Computed values

TlF, (010)-oriented film, about 9 Å thick, with K for the outermost Tl
functional: rMGGAC
electron affinity: 0.8 eV

Al2La2Ge (100) in Cmcm, 4.1 Å film
functional: r²SCAN
remark: doubtful: the cells may differ in a second way, such as a distortion that only some of them made, so their differences needn't come from the stated change
density of states within about 0.2 eV of the Fermi level: 0.733 states/eV per atom

B2 ZnRh
functional: r²SCAN
theoretical band gap: 0.0 eV

Nb2Cr3Co in R-3m, neutral Cr-on-Co antisite, 24-atom cell
functional: HSE06
density of states within about 0.4 eV of the Fermi level: 0.792 states/eV per atom